Simulation summary

When SiO2 (silica) (space group P3121) (α-quartz phase, sheared on the (01-11) plane in the [-12-1-3] direction, remaining stresses relaxed to zero) is calculated with DFT-r2SCAN (remark: the indices depend on the axes' setting, which may be turned 180° about c from the usual one), the Si-O bond length (most elongated bond of this type) under a shear strain of 0% is 1.617 Å, the Si-O bond length (most elongated bond of this type) under a shear strain of 1.4% is 1.616 Å, the Si-O bond length (most elongated bond of this type) under a shear strain of 3.5% is 1.616 Å, the Si-O bond length (most elongated bond of this type) under a shear strain of 7% is 1.615 Å, the Si-O bond length (most elongated bond of this type) under a shear strain of 10.5% is 1.615 Å and the Si-O bond length (most elongated bond of this type) under a shear strain of 14% is 1.616 Å.